Simulation summary

Within DFT (PBEsol), the (010) B1 Co2 P1 W2 surface (Pmn2₁, #31) (17.5 Å slab) is found to have an E_surf of 3.04 J m⁻².

Within r2SCAN+D3(BJ), Se5 Te1 (C2, #5) is found to have a transverse elastic wave velocity in the polycrystal of 1.439 km/s and a ΘD (elastic) of 156.4 K.

Within PBE+D3(BJ), the neutral V(Te) defect (site 2 of 4) in Cd4 Mg1 S1 Te4 (Cm, #8) (relative to the pure elements, supercell of 30 atoms) (remark: doubtful: it includes the strain energy of another functional's geometry) is found to have a formation enthalpy of 2.78 eV.

Within DFT (PBE), the (010) surface of TiIrO4 (Cmmm) (6.4 Å film) (remark: doubtful: it includes the strain energy of another functional's geometry) is found to have an E_surf of 0.83 J m⁻².

A neutral Co-on-Si antisite (next to 3 Co, 6 Si and 1 Ti) in TiCoNiSi6 (P3m1) (36-atom cell) was studied in DFT-LDA, where its density of states within about 0.4 eV of the Fermi energy equals 0.406 states/eV per atom.

Rh1 Ti2 Zn5 (I4/mmm, #139) was studied in PET-OMAD-S (machine-learned potential), where its K0 equals 127 GPa.

the (112̄0) Cu2 Pt1 surface (P3̄m1, #164) (5.4 Å slab) was studied in DFT (PBE), where its E_surf equals 1.70 J m⁻².

Within MACE-MPA-0+D3(BJ) (machine-learned potential), Al1 In1 O3 (Cm, #8) is found to have a ΘD (elastic) of 482.9 K.

Sc2AlN3 (C2/c) was studied in DFT (PBEsol), where its calculated Eg (direct) equals 1.468 eV.

Within r2SCAN meta-GGA, NiAs-type SnCu (P63/mmc) is found to have a density of states within about 0.2 eV of the Fermi energy of 0.316 states/eV per atom and a ⟨vF⟩ of 11.95 10⁵ m/s.

Within DFT (PBEsol), a two-dimensional structure of Nb1 S4 V1 is found to have a net magnetization of 0.15 Bohr magnetons per atom.

A two-dimensional structure of ordered Sn₀.₂₅Ge₀.₇₅I₂ (R3̄m, #166) (3L) was studied in PBE0@PBE, where its calculated bandgap energy equals 3.19 eV.

Within vdW-DF-cx, Ga1 Ge2 Sb1 Te5 (P3m1, #156) is found to have a density of states within about 0.4 eV of the Fermi energy of 0.327 states/eV per atom.

Within HSE06@PBE, Au1 K2 O1 Rb1 (P4/mmm, #123) is found to have a calculated bandgap energy of 1.56 eV.

The neutral V(O) defect (next to 1 Sb) in Li1 Na2 O4 Sb1 (P6̄m2, #187) (32-atom supercell, -1% in-plane biaxial strain, (0001)-oriented in the ordered crystal's frame, pure-element reservoirs) was studied in DFT (PBE) (remark: doubtful: it includes the strain energy of another functional's geometry), where its formation enthalpy equals 1.15 eV.

the (100) Ge1 Si5 surface (Imm2, #44) (H-passivated thin film, t = 5.8 Å) was studied in DFT (PBEsol), where its valence band maximum below the vacuum level equals 4.72 eV.